DFT results

Formula & Space group & Case & Theory & Remark & Result \\
\hline
the gas-phase dissociation APTES → CH3CH2OSi(O)(OCH2CH3)CH2CH2CH2NH2 + C2H5 & - & parent molecule: (3-aminopropyl)triethoxysilane & B2GP-PLYP-D3(BJ)//ωB97X-D3(BJ) & not checked against measurements & bond dissociation energy at 0 K 3.85 eV \\
indium gallium zinc oxide InGaZnO4 & #10 & point defect V_Zn, Ga and Zn ordered in rows, charge +1, spin 1/2, about C1 symmetry, nucleus: O with 1 O at 1.32 Å and 1 In at 2.37 Å, part of the defect and with the most spin & r2SCAN on HSE06 geometries & the state is in doubt & quadrupole coupling eQVzz/h of ¹⁷O 17.6 MHz; net spin on the atom (in its Voronoi cell) 0.535 electrons \\
Ir & #225 & freestanding 0.67 nm (111) film, 3 atomic layers, with 7.8 F atoms/nm² adsorbed in an ordered layer on the top face, 300 K, current along [10-1] & PBEsol on rescaled r2SCAN geometries & not checked against measurements & ballistic conductance per width 13.5 G₀/nm; ballistic conductance per cross-sectional area 1.57 ×10¹⁵ S/m²; ratio to the bulk's ballistic conductance per area 0.768; ratio to the bulk's conductivity (at the same constant relaxation time) 0.569; ratio to the clean film's ballistic conductance (along the same crystal direction) 0.736 \\
the reaction Ru(OH)* → Ru* + OH* on Ru/Si-terminated CsCl-type RuSi(110) & - & - & r2SCAN+rVV10//rev-vdW-DF2 & the same calculation in rev-vdW-DF2 missed its lab check; the surface itself rearranges & activation barrier from the adsorbed reactant 0.63 eV \\